Simulation summary

a two-layer stack of CdI2-type ZnBr2 atop ZrSe2 in antiparallel AbC BaC order (anion positions in capital letters, lowest plane first, strained to remove the lattice mismatch) was studied in r²SCAN+rVV10 (remark: not checked against measurements), where its E − E(AbC AcB) equals 9.44 meV per unit cell, its distance from the top atomic plane of the lower layer to the bottom atomic plane of the upper layer equals 3.263 Å, its electrostatic potential difference (vacuum above minus vacuum below) equals 57.6 mV, its layer-breathing mode (LBM) frequency for rigid layers equals 29.1 1/cm and its electron transfer from the bottom layer to the top layer equals -1.41 ×10¹² cm⁻².
Within r²SCAN+rVV10, a vertically stacked bilayer of ZrSSe over SnS2 (ZrSSe ordered S-Zr-Se from below) at the midway point between AbC AcB and AbC BaC stacking (anion positions in capital letters, lowest plane first, strained to remove the lattice mismatch) (remark: not checked against measurements) is found to have an E − E(AbC AcB) of 7.55 meV per unit cell, a distance from the top atomic plane of the lower layer to the bottom atomic plane of the upper layer of 3.160 Å and an electrostatic potential difference (vacuum above minus vacuum below) of -55.5 mV.
Within LDA, an antiparallel bilayer of CdI2-type ZnBr2 on PtSe2 midway between AbC AcB and AbC BaC stacking (anion positions in capital letters, lowest plane first, strained to remove the lattice mismatch) (remark: not checked against measurements) is found to have an E − E(AbC AcB) of 10.64 meV per unit cell, a distance from the top atomic plane of the lower layer to the bottom atomic plane of the upper layer of 3.175 Å and an electrostatic potential difference (vacuum above minus vacuum below) of 200.9 mV.